DFT results

monoclinic vanadium phosphorus trisulfide (space group C2/m) by r2SCAN meta-GGA → maximum local moment m_max 2.25 μ_B, magnetic polarization J 0.00 T, energy of the lowest non-ferromagnetic order relative to the ferromagnetic state -264 meV per magnetic atom
tetragonal RbSb4F13 (space group I4/m) by HSE06 hybrid DFT → calculated electronic band gap 6.12 eV
rhombohedral NaFeO3 (space group R-3) by r2SCAN meta-GGA → net magnetic moment μ 0.00 Bohr magnetons per atom
orthorhombic Li10Ti3Si2O15 (space group Cmc21), start: r²SCAN by G0W0 from r²SCAN → smallest vertical quasi-particle gap at the G₀W₀ level with an r²SCAN reference 7.58 eV, G₀W₀/r²SCAN gap difference Eg(direct) − Eg(fundamental) 0.00 eV